With RPBE on rescaled PBEsol geometries, we obtain for the solute Ni on the (111) surface of Rh (Fm-3m) (unreconstructed, with the B step (close-packed, with a triangular microfacet), on the vicinal (332) surface with terraces 12.3 Å wide, one Ni per 8.0 Å of step) (remark: not checked against measurements) a step binding energy (most stable step site vs. most stable terrace site, positive if the step is favored) of 0.11 eV, a shift in step-edge energy per unit length for terrace-to-step transfer of nickel of -13 meV/Å, a log₁₀(θ$_{step}$/θ$_{terrace}$) for the most favorable step and terrace sites in the dilute Boltzmann limit at 25 °C of 1.8, a log₁₀(θ$_{step}$/θ$_{terrace}$) for the most favorable step and terrace sites in the dilute Boltzmann limit at 200 °C of 1.2 and a log₁₀(θ$_{step}$/θ$_{terrace}$) for the most favorable step and terrace sites in the dilute Boltzmann limit at 400 °C of 0.8.
With HSE06 ΔSCF on r2SCAN geometries, we obtain for an O atom (of a hydroxyl; neighbours Zn at 1.98 Å (which has 4 O), In at 2.17 Å (5 O), In at 2.58 Å (5 O); H at 0.982 Å; 0.98 Å from the defect) at interstitial H (charge +1; as a hydroxyl; nearest metals Zn at 2.5 Å, In at 2.6 Å, In at 2.9 Å, In at 3.1 Å and Ga at 3.2 Å) in a-InGaZnO (In:Ga:Zn = 4:2:3) (remark: a learned potential made the glass; without the cell's charged background, about 0.2 eV higher per unit of positive charge) an O 1s chemical shift in binding energy, referenced to the average of all O sites in the defect-free film of 1.90 eV.
Calculations on surface-bound SiF$_{2}$ on silicon-terminated NbSi$_{2}$(10$\bar{1}$2) with optB88-vdW//rev-vdW-DF2 (remark: the same calculation in rev-vdW-DF2 missed its lab check) yield an adsorption energy (negative values indicate binding) of -1.76 eV and a formation energy taking HF(g), SiH$_{4}$(g) and H$_{2}$(g) as reference states of -2.95 eV.
Calculations on dissociative electron attachment to gas-phase SnCl$_{3}$Br yielding Cl⁻ and SnCl$_{2}$Br with CCSD(T)//ωB97X-D3(BJ) (remark: not checked against measurements) yield an E$_{th}$ (thermochemical, 0 K) of 0.04 eV.
Calculations on the isolated neutral Cr–Hg diatomic system (ΔE = E$_{pair}$ − ΣE_atom, lowest electronic state identified) with scalar-relativistic ωB97M-V (remark: not checked against measurements) yield a potential energy of interaction with the atoms 1.3 Å apart of 51.56 eV, a potential energy of interaction with the atoms 1.4 Å apart of 35.04 eV, a potential energy of interaction with the atoms 1.5 Å apart of 24.02 eV, a potential energy of interaction with the atoms 1.6 Å apart of 16.38 eV, a potential energy of interaction with the atoms 1.8 Å apart of 7.414 eV and a potential energy of interaction with the atoms 2 Å apart of 3.159 eV.
Calculations on tetragonal (P42/nmc) ZrO2 with Ti on 9.38% of the cation sites (stress-free, one quasi-random Zr29Ti3O64 cell) with r2SCAN+rVV10 (remark: not checked against measurements) yield a shortest axis of the pseudocubic unit cell of 5.060 Å, a middle pseudocubic lattice parameter of 5.070 Å and a pseudocubic long-axis length of 5.218 Å.
Calculations on AlCl3 adsorbed on hydroxylated monoclinic HfO2(-111), with 2.3 terminal OH, 2.3 bridging OH and 2.3 H2O per nm² (coverage 0.76 per nm², intact) with ωB97M-V//r2SCAN+rVV10 (remark: not checked against measurements; a bond of the surface opens) yield a ΔE$_{ads}$ relative to ½ Al$_{2}$Cl$_{6}$(g) of -2.36 eV.
With r2SCAN on HSE06 geometries, we obtain for $\mathrm{Os_{i}}$ in diamond cubic silicon (Fd$\bar{3}$m) (q = 0, S = 1, ~T$_{d}$) a total net spin on osmium atoms of 0.74 electrons and a total net spin on silicon atoms of 1.25 electrons.
Calculations on the aqueous cleavage of the Ge-S bond of Ge(OH)3-SGeH3 (a cluster model of sulfur-passivated germanium) by HCl (3 further explicit waters, etchant at 1 mol/L, its parts already together, associative path) with r2SCAN-D4/SMD//B3LYP-D4 (remark: this method missed its lab check; the change with temperature is unreliable) yield a log10 k (Eyring, per bond, k in s⁻¹, 80 °C, 1 M preassociated etchant) of 0.9.
Calculations on tetragonal (P4mm) KNbO$_{3}$(001) sandwiched between short-circuited Pt(001) electrodes (17 cation planes thick, ending in KO, fcc Pt strained to fit the film, abrupt single-domain model, at the interface that the polarization points away from) with r2SCAN+rVV10 (remark: not checked against measurements) yield an interfacial O–Pt contact density (O in the film, Pt in the electrode) of 6.3 per nm², a closest O(film)···Pt(electrode) contact of 1.99 Å, a mean separation of film O and electrode Pt atoms in contact across the interface of 1.99 Å, an interfacial K–Pt contact density (K in the film, Pt in the electrode) of 31.7 per nm², a closest K(film)···Pt(electrode) contact of 2.79 Å and a mean separation of film K and electrode Pt atoms in contact across the interface of 3.48 Å.
Calculations on the reaction CH3CH(CH3)C(CH3)CH3* → CH3C(CH3)C(CH3)CH3* + H* on Ru/Si-terminated CsCl-type RuSi(110) with r2SCAN+rVV10//rev-vdW-DF2 (remark: not checked against measurements) yield a reaction energy with each species adsorbed separately of -0.01 eV.
With PBE0-D3(BJ)/SMD//B3LYP-D4 with no outer waters and a literature proton hydration energy, we obtain for the reaction [Co(HO$_{2}$)(H$_{2}$O)$_{5}$]⁺(aq) ⇌ [Co(HO$_{2}$)(OH)(H$_{2}$O)$_{4}$](aq) + H⁺(aq) (ligand, in any protonation state: peroxide) (remark: the same calculation in ωB97M-V/SMD missed its lab check; the method's mean absolute error on like measurements is 4.1 log units) a −log K$_{a}$ at 25 °C of 12.8.
With DFT (r2SCAN), we obtain for titanium nitride (Fm$\bar{3}$m) (fully relaxed (001)[100] shear deformation) a normal strain ε$_{n}$ across the shear plane at γ = 1.4% of 0.0 %, a normal strain ε$_{n}$ across the shear plane at γ = 3.5% of 0.0 %, a normal strain ε$_{n}$ across the shear plane at γ = 7% of 0.1 %, a normal strain ε$_{n}$ across the shear plane at γ = 10.5% of 0.3 %, a normal strain ε$_{n}$ across the shear plane at γ = 14% of 0.7 % and a normal strain ε$_{n}$ across the shear plane at γ = 17.5% of 1.3 %.
Calculations on the ligand transfer F* + AlCl(CH3)2 → CH3* + AlFCl(CH3), which hands CH3 to a top Zr atom (originally bonded to 6 F; already with 2 CH3 in place of as many F) on beta-ZrF$_{4}$ (100) (surface unit cell of 1.54 nm²) with RPBE//r2SCAN+rVV10 (remark: r2SCAN+rVV10 missed its lab check on barriers; a higher saddle may lie on the way; a lower path may exist; the barrier may be largely the molecule's release from another site; the saddle may be that of another motion; this method's largest rise lies between other states) yield a reaction barrier with respect to the adsorbed reactant of 1.44 eV, an E$_{TS}$ relative to the separated reactants of 1.36 eV and a reverse activation barrier relative to an intermediate of 0.76 eV.
With scalar-relativistic CCSD(T), we obtain for the isolated neutral Fe–Co diatomic system (ΔE = E$_{pair}$ − ΣE_atom, lowest electronic state identified) (remark: not checked against measurements; less sure, as one determinant describes the pair poorly) a potential energy of interaction with the atoms 0.8 Å apart of 180.3 eV, a potential energy of interaction with the atoms 1.5 Å apart of 4.035 eV, a potential energy of interaction with the atoms 1.6 Å apart of 1.800 eV and a potential energy of interaction with the atoms 1.8 Å apart of 0.028 eV.
With r2SCAN+rVV10, we obtain for a short-circuited Ir(111)/wurtzite ZnO(0001)/Ir(111) capacitor (sharp-interface monodomain model, 8 cation planes numbered from tail to head of P, Ir (fcc, Fm-3m) strained to the film's in-plane cell) (remark: not checked against measurements) a layer-resolved out-of-plane cation–anion polar shift (cation layer 7) of 0.65 Å and a layer-resolved out-of-plane cation–anion polar shift (cation layer 8) of 0.72 Å.
With DFT (r2SCAN), we obtain for an O atom (bonded to 3 In and 1 Zn at 2.03 to 2.27 Å) in a-InGaZnO (In:Ga:Zn = 5:1:3) (pristine, quenched model 2) (remark: such values missed their lab check; a learned potential made the glass) a ¹⁷O quadrupolar coupling constant C_Q of 3.81 MHz and an EFG asymmetry parameter η of 0.24.
Calculations on Si-N bond breaking by H2O (HF-assisted, aqueous, Si3N4 cluster model Si(OH)$_{3}$-NHSiH$_{3}$) (explicit solvation by 3 further H2O, 1 mol dm⁻³ etchant, by an associative mechanism) with ωB97M-V/C-PCM//B3LYP-D4 (remark: this method missed its lab check) yield a ΔG of the reactant complex vs. separated reactants (25 °C) of 31.2 kJ/mol, a relative Gibbs energy of TS1 (Si-O formation, 25 °C, separated reactants taken as zero) of 49.5 kJ/mol, a ΔG(separated reactants → intermediate adduct) at 25 °C of 31.3 kJ/mol and a Gibbs energy ΔG of the post-reactive complex relative to the reactants at infinite separation (25 °C) of -19.5 kJ/mol.
With LAK ΔSCF on r2SCAN geometries, we obtain for an O atom (of a hydroxyl; neighbours Zn at 2.02 Å (which has 4 O), Ga at 2.03 Å (5 O), In at 2.30 Å (6 O); H at 0.971 Å; 0.97 Å from the defect) at interstitial H (charge +1; as a hydroxyl; nearest metals Ga at 2.4 Å, In at 2.5 Å, Ga at 2.5 Å, Zn at 2.6 Å and Ga at 2.9 Å) in a-InGaZnO (In:Ga:Zn = 2:2:1) (remark: a learned potential made the glass; without the cell's charged background, about 0.2 eV higher per unit of positive charge) an O 1s chemical shift in binding energy, referenced to the average of all O sites in the defect-free film of 1.96 eV.
Calculations on gaseous TaMeCl (name: chloro(methyl)tantalum) with ωB97M-V//ωB97X-D3(BJ) (remark: the doublet is spin-contaminated, so the true gap may differ much; a ground state's spin is unsure) yield a ΔE$_{el}$(quartet → doublet) of -0.07 eV.
With r2SCAN on r2SCAN+rVV10 geometries, we obtain for the reaction Si-CH3 + NH3 → Si-NH2 + CH4 of one molecule with one Si-CH3 bond in organosilicate glass (SiCOH) with one methyl group to each Si (modelled as Si22C22O33H66) (at one 1.84 Å bond picked as typical, with the attacked Si bonded to 3 O and 1 C, and the leaving C to 3 H and 1 Si at angles of 109°, 111° and 113° to the bond) (remark: the same calculation in r2SCAN+rVV10 missed its lab check on reaction energies; the glass is a bond-switching model) a net reaction energy (zero at infinitely separated molecule and glass, byproduct evolved as free gas, exothermic negative) of -0.74 eV.
Calculations on gaseous Hacnac (name: 4-methylamino-3-penten-2-one) with ωB97M-V//ωB97X-D3(BJ) yield an ionization energy without geometry relaxation of 7.81 eV and an adiabatic ionization potential of 7.59 eV.
Calculations on the gas-phase dissociative electron attachment e⁻ + PMe2(iPr) → PMe(iPr)⁻ + CH3 with ωB97M-V//ωB97X-D3(BJ) (remark: not checked against measurements) yield an E$_{th}$ (thermochemical, 0 K) of 2.41 eV.
Calculations on iridium interstitial in amorphous NbN (relaxation started from the biggest holes in the network, averaged over sites) with DFT (r2SCAN) (remark: not checked against measurements; a learned potential made the glass; the glass settled further at some sites) yield a dissolution energy relative to bulk Ir of 0.66 eV.